- reaction NiCp(NO)(g) + 5/2 N2H4(g) → Ni(s) + 5 HCN(g) + 5 H2(g) + NO(g): CCSD(T) with measured sublimation enthalpies ΔH_rxn(298 K) 3.70 eV
- regular Ge-O bond near the interface of GeO2 on Ge(001), 1.4 Å into the amorphous GeO2 from interface 1, total charge 0, reaction: among the atoms of Ge-O + H2O, a step that breaks Ge-O and O-H and forms Ge-O and O-H: HISS (remark: one path at one site in one model; not checked against measurements) energy of the initial state with respect to the neutral site plus free H2O -0.02 eV, EFS − E(site⁰) − E(H2O, gas) 0.25 eV
- chromium-doped Hf0.5Zr0.5O2 in the polar Pca2_1 phase, Cr on 12.5% of cation sites with compensating V_O on 3.12% of O sites, stress-free, single Hf14Zr14Cr4O62 special quasirandom structure, collective polarization reversal through the Pbcm intermediate with oxygen crossing the cation planes: GGA-PBEsol (remark: the same calculation in r2SCAN+rVV10 missed its lab check; real films switch at far lower fields) intrinsic Ec from the steepest slope of the path (forward) 18.4 MV/cm, Ec,int from the path's maximum slope, backward direction 20.9 MV/cm
- Ge(OH)2F-OSiH3 + OH⁻ reaction (aqueous, Ge-O cleavage, SiGe oxide cluster model), extra explicit waters: 3, etchant: 1 M, mechanism: associative, path: alternative to the lowest found: ωB97M-V/SMD//B3LYP-D4 (remark: this method missed its lab check) overall free-energy barrier ΔG‡ (25 °C, largest climb from the reactants or any earlier minimum) 52.3 kJ/mol
- interfacial diffusion of N at the Cu(111)/Ru(0001) coincidence interface, near-coincidence match 13:12, rotated through 16.1°, Ru layer strained in plane by -2.7% and -2.7%: GGA-PBEsol (remark: the same calculation in r2SCAN missed its lab check; an idealized interface; metastable, as the host can rebuild around the defect) segregation energy, E_seg, with respect to the most stable bulk site in Cu (negative for attraction) -1.76 eV
- a-InGaZnO (In:Ga:Zn = 3:2:1), O atom (bonded to 2 In and 1 Ga at 1.91 to 2.09 Å), quenched structure 6, no defects: HSE06 on r²SCAN geometries (remark: such values missed their lab check; a learned potential made the glass) ¹⁷O quadrupole coupling C_Q (eQV_zz/h) 5.98 MHz
- C dangling bond with three Si neighbors and an added F atom near the polar 4H-SiC/SiO2 interface in model 2, 1.0 Å from the SiO2/4H-SiC(000-1) C-face interface (interface 2), on the 4H-SiC side: r²SCAN (remark: one site in one model; the site was built around H, so may be tight; a lower structure may be missing; not checked against measurements) Eb (positive = bound) vs. F_i at 7.2 Å depth in 4H-SiC, EF = E_VBM of 4H-SiC 3.79 eV, F trapping energy relative to the F interstitial 7.2 Å into 4H-SiC (positive = bound), EF at the gap center of 4H-SiC 3.46 eV, dissociation energy to interstitial F 7.2 Å inside the 4H-SiC, Fermi level at the bottom of the 4H-SiC conduction band 0.86 eV
- WS2 (space group P63/mmc), 2H polytype, in tension along [2-1-10], other stresses relaxed: r²SCAN+rVV10 (remark: the structure may change to another form before the highest stress) gap between the layers (at 15.3% tensile strain) 3.056 Å, gap between the layers (at 15.6% tensile strain) 3.053 Å, gap between the layers (at 15.9% tensile strain) 3.048 Å, gap between the layers (at 16.2% tensile strain) 2.988 Å, gap between the layers (at 16.6% tensile strain) 2.987 Å, gap between the layers (at 16.9% tensile strain) 2.954 Å
- reaction ZrF4(NH3)(g) + e⁻ → ZrF3(NH3)⁺(g) + F(g) + 2e⁻: CCSD(T)//ωB97X-D3(BJ) (remark: not checked against measurements) thermochemical onset at 0 K 12.82 eV
- m-HfO2, barium–sulfur defect pair (BaHf–SO), charge -1, spin 1/2, on the O site with 3 Hf at a mean 2.08 Å, about C1 symmetry, nucleus: Hf with 6 O at 2.00 to 2.22 Å and 1 S at 2.51 Å, 2.51 Å from the atom with the most spin: DD-PBE0 on HSE06 geometries (remark: this charge is never the stable one) N↑ − N↓ in the atom's Voronoi cell 0.005 electrons
- indium zinc oxide (amorphous, 1 In per 5 Zn), metal atom (of those within 4 Å) whose 1s level changes most at an O vacancy (charge +2): r²SCAN ΔSCF (remark: not checked against measurements; a learned potential made the glass; without the cell's charged background, about 0.2 eV higher per unit of positive charge; some sites aren't minima in HSE06; some sites include a lasting rearrangement of the glass) Zn 2p BE shift vs. the defect-free film's Zn mean (average of 24 Zn sites) 0.62 eV, minimum Zn 2p core-level binding-energy shift over 24 Zn sites (relative to the Zn mean in the defect-free film) -0.07 eV, Zn 2p binding energy minus its mean over Zn atoms in the defect-free film, highest of 24 sites where the atom in question is Zn 1.11 eV, avg. ΔBE(Zn 2p) (16 sites bonded to 3 O, vs. mean Zn BE of the defect-free film) 0.78 eV, avg. ΔBE(Zn 2p) (8 sites bonded to 4 O, vs. mean Zn BE of the defect-free film) 0.30 eV
- graphite (0001), recoil ejection of C from the surface, outward kick perpendicular to the surface on the top-layer C that is the highest atom, 3 C-C surface bonds, 1.30 nm² supercell at 0 K: r²SCAN molecular dynamics (remark: this method missed its lab check on differences between elements' cohesive energies) threshold energy for recoil ejection 21.4 eV, threshold recoil energy normalized to the frozen-atom removal energy 1.32
- formation of MoO(SiClF2)Cl2 from MoOCl3 and SiF2 via gas-phase insertion: PW6B95-D3(BJ)//ωB97X-D3(BJ) (remark: the same calculation in ωB97M-V missed its lab check on transition metals' reaction enthalpies) H(products) − H(reactants) at 298 K -161.1 kJ/mol
- amorphous In-Zn oxide (In:Zn = 1:3), Zn atom (bonded to 5 O; 3.17 Å from the defect) at an O vacancy holding one H (charge +1; as H on metal; the missing O was bonded to 1 In and 3 Zn; nearest metals Zn at 1.7 Å, Zn at 2.2 Å, In at 2.2 Å, Zn at 2.5 Å and Zn at 3.2 Å): r²SCAN (remark: such values missed their lab check; a learned potential made the glass) ⁶⁷Zn quadrupolar coupling constant C_Q 16.8 MHz, asymmetry ηQ of the quadrupole coupling tensor 0.33
- gadolinium-doped HfO2 in the polar Pca2_1 phase, Gd on 6.25% of cation sites with compensating V_O on 1.56% of O sites, (001) film biaxially strained by -1%, one Hf30Gd2O63 SQS, P reversal in 32 f.u., lowest path found, path unconstrained: DFT-LDA (remark: not checked against measurements; the path passes a structure below both polar states) activation barrier for ferroelectric switching 33.0 meV per formula unit
- bixbyite In2O3 (space group Ia-3, #206), carbon–fluorine defect pair (CO–FO), charge 0, spin 1/2, about C1 symmetry, nucleus: O with 4 In at 2.14 to 2.33 Å, 2.79 Å from the atom with the most spin: PBEsol on HSE06 geometries (remark: this charge is never the stable one) ¹⁷O isotropic hyperfine coupling constant -35.4 MHz, electron–nuclear dipolar coupling constant T for ¹⁷O (A∥ = A_iso + 2T) -18.5 MHz, nuclear quadrupole coupling constant of ¹⁷O 2.52 MHz, N↑ − N↓ in the atom's Voronoi cell 0.116 electrons
- beta-Ga2O3 (space group C2/m), Mg on Ga's site next to Sn on Ga's site, in its lowest form at each charge: HSE (remark: not checked against measurements) V_rel (q = +1, EF = VBM) 10.0 Å^3, charge-state +1 relaxation volume, Fermi level pinned to the conduction band edge 17.4 Å^3
- Al(CH3CH(CH2)CH3)(Me-amd) adsorbed on Al/Cu-terminated θ-CuAl2(101), Me-amd: N,N'-dimethylacetamidinate: rev-vdW-DF2 sum of net atomic Bader charges over the adsorbate 0.37 e, Δφ on adsorption at 1.88 nm² per adsorbate -0.86 eV, highest harmonic wavenumber of the adsorbate 3049 cm⁻¹
- hydroxylated monoclinic ZrO2(-111) surface (4.5 bridging OH/nm²), C atom (bonded to H, C and 2 Co) of intact adsorbed dicobalt hexacarbonyl tert-butylacetylene, at a coverage of 0.75/nm²: r²SCAN ΔSCF on r²SCAN+rVV10 geometries (remark: its lab check passed, but had no case like this; at best metastable, as a reacted form is lower; less sure, as electrons probably drifted into a level that the hole pulls down) EB(C 1s) (adsorbate-free surface E_vac = 0, calibrated to one experimental line) 289.32 eV
- hexagonal GaN, boron–scandium defect pair (BGa–ScGa), most favourable atomic arrangement for each defect charge: HSE (remark: not checked against measurements) trap level Et − Ev (+/0) 0.43 eV, pressure coefficient of the energy separation from the VBM up to the (+1/0) level -46 meV/GPa, pressure coefficient of EC − ε(+1/0) 84 meV/GPa
- indium gallium oxide (amorphous, 2 In per 1 Ga), O atom (bonded to 2 In and 1 Ga; 2.51 Å from the defect) at interstitial H (charge +1; as a hydroxyl; nearest metals Ga at 2.4 Å, In at 2.6 Å, Ga at 2.9 Å, In at 2.9 Å and In at 3.1 Å): HSE06 on r²SCAN geometries (remark: such values missed their lab check; a learned potential made the glass) ¹⁷O quadrupole coupling C_Q (eQV_zz/h) 4.38 MHz
- AlN(10-10) with one OH adsorbed at each top-layer Al site and one H at each top-layer N site, surface O atom (bonded to W of the adsorbate; accepting an H bond from O; 1.6 Å above the adsorbate-free surface's top heavy atom) beside reacted WF6 (turned into F6OW (with O from the slab, on Al)), at a coverage of 1.08/nm²: r²SCAN+rVV10 (remark: the surface is metastable, as it has a lower form; other products may be lower) length of the O-W bond to the adsorbed species 1.72 angstrom, H-bond distance as acceptor, measured to the H on the donor O 1.72 angstrom
- reaction NiCl* → Ni* + Cl* on Ni-terminated δ-Ni2Si(100) (axes b < a < c) precovered with 15.3 Si per nm², surface cell area 1.05 nm²: rev-vdW-DF2 (remark: the barrier may be far too high, as the path may not begin at the reactant's lowest pose) length of the breaking Ni-Cl bond in the transition state 2.34 angstrom, absolute value of the transition-state imaginary frequency, frozen slab 35 cm⁻¹, net Bader charge of the adsorbate at the transition state -0.86 e, ZPE correction to the forward barrier 0.00 eV
- zinc blende GaP (space group F-43m, #216), gallium-on-phosphorus antisite defect (GaP), charge -1, spin 1/2, about Cs symmetry, nucleus: Ga with 4 Ga at 2.35 to 2.52 Å, part of the defect and with the most spin: r²SCAN on HSE06 geometries (remark: the isotropic part lacks core polarization; in a test radical the isotropic part was over 25% off the all-electron value) Fermi contact term for ⁶⁹Ga -92.3 MHz, ⁶⁹Ga anisotropic hyperfine parameter b (A∥ = a + 2b) 85.5 MHz
- AlSc (space group Pm-3m, #221), vacancy-mediated tantalum diffusion, Al-site substitutional–vacancy pair, vacancy also on the Al site: r²SCAN Bader charge on Ta at the saddle point -1.39 e, local magnetic moment on Ta in the transition state 0 μ_B, V_rel (saddle point) 13.4 Å^3, minimum Ta-Sc distance at the transition state 2.88 angstrom, minimum Ta-Al distance at the transition state 2.97 angstrom
- ferroelectric o-phase (Pca21) Hf0.5Zr0.5O2 (001) layer between two grounded W (110) contacts, 8-cation-plane ordered alloy film, W (bcc) strained to match, abrupt contacts, down-polarized single-domain state, P vs. cubic fluorite, top contact with 1/6 added O per terminal cation: LDA on r²SCAN+rVV10 geometries (remark: not checked against measurements) electric field in the film perpendicular to the interfaces (positive in the polarisation direction) 2.4 MV/cm
- rock salt MgO, substitutional zinc on the magnesium site (ZnMg), charge state q = 0: HSE06 (partly with r²SCAN force constants) + T-matrix (remark: not checked against measurements) f_res,min from the phonon scattering phase shifts, sharp or broad resonance 5.1 THz
- Ir(111) (clean), band of the bend of CH bonded to two C and Pt (mixed with the C-C stretch of CH bonded to two C and Pt; the 2nd highest in wavenumber of 4 such; one mode per cell) at the reacting site after the step Pt(MeCp)Me3 → C9H15Pt* + H* (Pt(MeCp)Me3 dissociates at a C-H bond of the ring's methyl), cell area 1.0 nm²: r²SCAN+rVV10 (remark: such values missed their lab check in r2SCAN+rVV10; the product may have lower forms) harmonic frequency ω 1079 cm⁻¹
- a-InGaZnO (In:Ga:Zn = 1:1:4), Zn atom (with a share of the trapped electrons; neighbours O at 2.01, 2.02 and 2.03 Å; nearest metal Zn at 2.59 Å; 4.01 Å from the defect) at interstitial H (charge -1; as a hydroxyl; nearest metals Zn at 2.3 Å, Zn at 2.5 Å, Zn at 2.5 Å, Zn at 2.6 Å and Ga at 2.9 Å): LAK on r²SCAN geometries (remark: such values missed their lab check; a learned potential made the glass; it may ionize in a larger cell; metals trap two of the electrons, and in HSE06 such forms are almost never as stable as charge +1; includes a lasting rearrangement of the glass; the sign means little, as η is near 1) ⁶⁷Zn quadrupolar coupling constant C_Q -13.2 MHz, asymmetry ηQ of the quadrupole coupling tensor 0.98
- indium zinc oxide (amorphous, 5 In per 1 Zn), O atom (neighbours In at 2.18 Å (which has 6 O), In at 2.18 Å (6 O), In at 2.39 Å (6 O), In at 2.50 Å (6 O)), undefected host, quenched structure no. 2, broadening width 1 eV, energies corrected to reproduce the experimental peak in ZnO: LAK with a full core hole on r²SCAN geometries (remark: such values missed their lab check; a learned potential made the glass) O K-edge absorption onset at a cross section of 0.25 Mb 531.21 eV, E_centroid (O K-edge XAS, 528–548 eV) 537.56 eV, O K-edge XAS peak position (1st of 3 peaks) 533.2 eV, energy of the 2nd of 3 peaks in the O K-edge XANES 536.3 eV, oxygen K-edge NEXAFS peak position (3rd peak out of 3) 539.3 eV
- aqueous [Mn(C2H3O2)(OH)(H2O)4], distorted octahedral, sextet, ligand bound by 1 carboxyl O; ligand, in any protonation state: acetate: B3LYP-D4/C-PCM with no outer waters highest harmonic vibrational frequency 3836 cm⁻¹
- amorphous In-Ga-Zn oxide (In:Ga:Zn = 2:2:1), O atom (neighbours Ga at 1.89 Å (which has 5 O), In at 2.06 Å (6 O), In at 2.25 Å (5 O)), defect-free, quenched sample 6, 1 eV broadening, energy scale calibrated to ZnO's measured peak: r²SCAN with half a core hole (remark: such values missed their lab check; a learned potential made the glass) O K-edge absorption onset at a cross section of 0.25 Mb 531.30 eV, E_centroid (O K-edge XAS, 528–548 eV) 538.62 eV, O K-edge XAS peak position (1st of 3 peaks) 533.8 eV, energy of the 2nd of 3 peaks in the O K-edge XANES 535.9 eV, oxygen K-edge NEXAFS peak position (3rd peak out of 3) 539.7 eV